Task: estimate the HSE result for O vacancy near the amorphous ZrO₂/amorphous Al₂O₃ interface (4.2 Å from interface 2 in a-Al₂O₃, coordinated by 3 Al) (remark: one site in one model; shallow levels aren't counted; includes a wider rearrangement of the stack; a lower structure may be missing).
Answer: energetically favored charge state with the Fermi level at the top of the valence band of amorphous ZrO₂ 2 e and equilibrium defect charge in the n-type limit, EF = EC of amorphous ZrO₂ 0.00 e